Simulation summary

Q: What does r²SCAN+rVV10 give for C14H19BO4 in P21?
A: The electrons per atom (filled shells, C 2p) is 2.9, the band centre from the valence band top (filled shells, C 2p) is -3.79 eV, the electrons per atom (filled shells, H 1s) is 0.7, the band centre from the valence band top (filled shells, H 1s) is -4.39 eV, the electrons per atom (filled shells, B 2p) is 1.3 and the band centre from the valence band top (filled shells, B 2p) is -3.78 eV.

Task: estimate the r²SCAN+rVV10 result for C7H5O2Cl in P21.
Answer: electrons per atom (filled shells, C 2p) 2.7, band centre from the valence band top (filled shells, C 2p) -5.17 eV, electrons per atom (filled shells, H 1s) 0.6, band centre from the valence band top (filled shells, H 1s) -6.33 eV, electrons per atom (filled shells, O 2p) 4.6 and band centre from the valence band top (filled shells, O 2p) -4.26 eV

Q: What does r²SCAN give for CaYAl3O7 in Cmm2?
A: The electrons per atom (filled shells, Y 4d) is 1.1, the band centre from the valence band top (filled shells, Y 4d) is -2.20 eV, the electrons per atom (filled shells, Al 3p) is 0.7, the band centre from the valence band top (filled shells, Al 3p) is -2.94 eV, the electrons per atom (filled shells, O 2p) is 5.2 and the band centre from the valence band top (filled shells, O 2p) is -1.86 eV.

Q: What does r²SCAN+rVV10 give for Cs2RbTl2Br7 in I4/mmm?
A: The electrons per atom (filled shells, Tl 6p) is 1.3, the electrons per atom (filled shells, Br 4p) is 5.5 and the band centre from the Fermi level (filled shells, Br 4p) is -2.58 eV.